First-principles data

Task: estimate the r²SCAN+rVV10 result for MnPSe₄ (C2/m) (600 K).
Answer: median vg (heat carriers, highest-κ direction) 2.4 km s⁻¹ and median τph (heat carriers, highest-κ direction) 7.3 ps

Q: What does r2SCAN give for yttrium nitride (P6₃/mmc) (300 K)?
A: The median vg (heat carriers, lowest-κ direction) is 2.8 km s⁻¹ and the median lifetime of phonons carrying heat along the worst-conducting direction is 33 ps.

Q: What does r2SCAN give for ErBi₂O₄Br (P4/mmm) (300 K)?
A: The median vg (heat carriers, highest-κ direction) is 1.9 km s⁻¹ and the median τph (heat carriers, highest-κ direction) is 15 ps.

Task: estimate the r2SCAN result for lithium zinc germanate (Pmn2₁) (600 K).
Answer: median vg (heat carriers, highest-κ direction) 2.5 km s⁻¹ and median τph (heat carriers, highest-κ direction) 6.9 ps

Q: What does r2SCAN give for Sr₂ScGaS₅ (Cmc2₁) (300 K)?
A: The median vg (heat carriers, lowest-κ direction) is 2.1 km s⁻¹ and the median lifetime of phonons carrying heat along the worst-conducting direction is 17 ps.

Task: estimate the r²SCAN+rVV10 result for TeSe₂ (C2) (600 K).
Answer: median vg (heat carriers, highest-κ direction) 1.6 km s⁻¹ and median τph (heat carriers, highest-κ direction) 5.0 ps

Q: What does r2SCAN give for LiBiPd₂O₄ (P4/nmm) (600 K)?
A: The median vg (heat carriers, highest-κ direction) is 1.5 km s⁻¹ and the median τph (heat carriers, highest-κ direction) is 17 ps.

Task: estimate the r2SCAN result for KZnP (P6₃/mmc) (300 K).
Answer: median vg (heat carriers, lowest-κ direction) 1.2 km s⁻¹ and median lifetime of phonons carrying heat along the worst-conducting direction 8.6 ps

Task: estimate the r²SCAN+rVV10 result for MnRuSe₂ (P-4m2) (600 K).
Answer: median vg (heat carriers, lowest-κ direction) 1.2 km s⁻¹ and median lifetime of phonons carrying heat along the worst-conducting direction 33 ps

Task: estimate the r²SCAN+rVV10 result for FeTa₂S₆ (Cm) (600 K).
Answer: median vg (heat carriers, highest-κ direction) 2.7 km s⁻¹ and median τph (heat carriers, highest-κ direction) 20 ps

Q: What does r2SCAN give for TbBi₂O₄Cl (P4/mmm) (300 K)?
A: The median vg (heat carriers, highest-κ direction) is 2.0 km s⁻¹ and the median τph (heat carriers, highest-κ direction) is 13 ps.

Task: estimate the r²SCAN+rVV10 result for CrMoSe₄ (P-6m2) (600 K).
Answer: median vg (heat carriers, lowest-κ direction) 1.1 km s⁻¹ and median lifetime of phonons carrying heat along the worst-conducting direction 37 ps

Q: What does r²SCAN+U give for KLiMnO₂ (C2/m) (300 K)?
A: The median vg (heat carriers, highest-κ direction) is 1.8 km s⁻¹ and the median τph (heat carriers, highest-κ direction) is 2.1 ps.

Q: What does r2SCAN give for TbB3O6 (Pbcn) (at 300 K)?
A: The median vg (heat carriers, highest-κ direction) is 2.8 km s⁻¹ and the median τph (heat carriers, highest-κ direction) is 4.2 ps.

Task: estimate the r²SCAN+rVV10 result for RuBi₄I₂ (I4/m) (300 K).
Answer: median vg (heat carriers, lowest-κ direction) 0.91 km s⁻¹ and median lifetime of phonons carrying heat along the worst-conducting direction 20 ps

Task: estimate the r2SCAN result for BaPtRuO6 (P312) (at 300 K).
Answer: median vg (heat carriers, highest-κ direction) 2.0 km s⁻¹ and median τph (heat carriers, highest-κ direction) 7.1 ps